Simulation summary

Task: estimate the LDA result for tetragonal NbZrCN (No. 123) (-0.5% [100] uniaxial strain).
Answer: volume per atom 11.2 Å³/atom